At the r²SCAN level, a (100)-oriented surface of Ti2TaNi2Al5 in #127 (8.6 Å thick layer) shows an average distance from each atom to its closest neighbor of 2.454 Å, a film thickness (nucleus to nucleus) of 7.830 Å and a minimum nearest-neighbour distance of 2.284 Å.
According to HSE, the (110) surface of Ba3ZnN2O in P4/mmm (5.7 Å film) has an average distance from each atom to its closest neighbor of 2.232 Å, a film thickness (nucleus to nucleus) of 2.923 Å and a minimum nearest-neighbour distance of 1.842 Å.
According to r²SCAN, the (100) surface of Ti3TaW4 in Cmm2 (7.9 Å film) has an average distance from each atom to its closest neighbor of 2.617 Å, a film thickness (nucleus to nucleus) of 6.378 Å and a minimum nearest-neighbour distance of 2.466 Å.
At the HSE level, a (10-10)-oriented surface of Ca3STe2 in #194 (7.3 Å thick layer) shows an average distance from each atom to its closest neighbor of 2.890 Å, a film thickness (nucleus to nucleus) of 7.911 Å and a minimum nearest-neighbour distance of 2.777 Å.
According to r²SCAN, a (001)-oriented surface of V3B3C in #63 (5.9 Å thick layer) has an average distance from each atom to its closest neighbor of 1.893 Å, a film thickness (nucleus to nucleus) of 4.515 Å and a minimum nearest-neighbour distance of 1.695 Å.
At the r²SCAN level, a (110)-oriented surface of YSc2In2N5 in #139 (7.0 Å thick layer) shows an average distance from each atom to its closest neighbor of 2.252 Å, a film thickness (nucleus to nucleus) of 4.910 Å and a minimum nearest-neighbour distance of 2.167 Å.
At the GGA-PBEsol level, a (001)-oriented surface of NaPrO2 in #141 (5.4 Å thick layer) shows an average distance from each atom to its closest neighbor of 2.298 Å, a film thickness (nucleus to nucleus) of 2.851 Å and a minimum nearest-neighbour distance of 2.239 Å.
According to r²SCAN, a (0001)-oriented surface of NiCu2 in #164 (6.1 Å thick layer) has an average distance from each atom to its closest neighbor of 2.477 Å, a film thickness (nucleus to nucleus) of 4.033 Å and a minimum nearest-neighbour distance of 2.477 Å.
At the HSE level, a (110)-oriented surface of Ba3In2As4 in #12 (12.5 Å thick layer) shows an average distance from each atom to its closest neighbor of 2.805 Å, a film thickness (nucleus to nucleus) of 11.60 Å and a minimum nearest-neighbour distance of 2.525 Å.
At the HSE level, a (100)-oriented surface of Zn6S5Te in #5 (11.6 Å thick layer) shows an average distance from each atom to its closest neighbor of 2.334 Å, a film thickness (nucleus to nucleus) of 10.04 Å and a minimum nearest-neighbour distance of 2.276 Å.
At the GGA-PBEsol level, a (311)-oriented film of Ag (around 10 angstroms thick, outermost silver swapped out for palladium) shows an average distance from each atom to its closest neighbor of 2.737 Å, a thickness t measured between outermost atomic centres of 7.999 Å and a separation between a replacement atom and the closest atom in the rest of the thin film of 2.708 Å.
At the r²SCAN level, a (100)-oriented surface of CrIr2Rh in #40 (8.5 Å thick layer) shows an average distance from each atom to its closest neighbor of 2.621 Å, a film thickness (nucleus to nucleus) of 6.470 Å and a minimum nearest-neighbour distance of 2.594 Å.
At the HSE level, a (010)-oriented surface of YScTe3 in #11 (6.3 Å thick layer) shows an average distance from each atom to its closest neighbor of 2.818 Å, a film thickness (nucleus to nucleus) of 5.103 Å and a minimum nearest-neighbour distance of 2.744 Å.
At the r²SCAN level, a (101)-oriented surface of Ta2Mo5 in #139 (9.4 Å thick layer) shows an average distance from each atom to its closest neighbor of 2.636 Å, a film thickness (nucleus to nucleus) of 8.645 Å and a minimum nearest-neighbour distance of 2.486 Å.
At the r²SCAN level, a (110)-oriented surface of TaWCr2 in #225 (8.6 Å thick layer) shows an average distance from each atom to its closest neighbor of 2.554 Å, a film thickness (nucleus to nucleus) of 6.494 Å and a minimum nearest-neighbour distance of 2.530 Å.
According to HSE, a (11-20)-oriented surface of ilmenite-type ZnSiO3 (9.5 Å thick layer) has an average distance from each atom to its closest neighbor of 1.765 Å, a film thickness (nucleus to nucleus) of 9.233 Å and a minimum nearest-neighbour distance of 1.615 Å.